Computed values

| Crystal | Symmetry | Case | Functional | Result | lab value |
|---|---|---|---|---|---|
| S4SnZn3 | P4/mmm, #123 | - | rev-vdW-DF2 | density of states within about 0.2 eV of the Fermi level 0.152 states/eV per atom | - |
| BiKO2 | R-3m, #166 | at 15 GPa | PBE | lowest optical phonon at the zone centre (negative if imaginary) 75.64 cm⁻¹ | - |
| AgMg2Pt | P4/mmm, #123 | +1.8% shear strain between [100] and [001] | PBEsol | mean distance to the nearest neighbour 2.740 Å; shortest distance from Mg to its first shell of neighbours 2.700 Å; longest distance from Mg to its first shell of neighbours 3.275 Å | - |
| C5GeSi6 | P3m1, #156 | - | optB88-vdW | volume 12.7 Å³ per atom | - |
| BiFe2LaO6 | R3, #146 | -2% biaxial strain in the (0001) plane | PBE | net magnetic moment 0.00 μB per atom | - |
| Pb2TaSnO6 | P4/mmm | - | MACE-MPA-0 (machine-learned potential) | lowest optical phonon at the zone centre (negative if imaginary) -117.1 cm⁻¹ | - |
| CGeSi4 | Imm2, #44 | +2% uniaxial strain along [001], other dimensions held | GFN1-xTB (tight binding) | density of states within about 0.2 eV of the Fermi level 0.043 states/eV per atom; energy relative to the unstrained cell 3.589 meV/atom; uniaxial stress, positive in tension 2.990 GPa | - |
| O2Si | I4_1/amd, #141 | - | PBE | calculated band gap 6.14 eV | O2Si (phase not stated): band gap = 9.0 eV (indirect) |